Computed values

r2SCAN+SOC predicts that RhTeS2 (C2/m) has a DOS within ~0.2 eV of EF of 0.290 states/eV per atom and an average band velocity magnitude at EF of 6.114 10⁵ m/s.

PBEsol gives Ba2HfOS3 (Immm) an atomic volume of 23 Å3/atom.